crystal  space group  system  method  total energy per atom referenced to zero strain [meV/atom]  longitudinal stress in uniaxial tension (+) or compression (−) [GPa]
tetragonal RbZn4As3  P4/mmm  +1.6% [110] uniaxial strain, lateral dimensions fixed  DFT (PBEsol)  0.821  1.009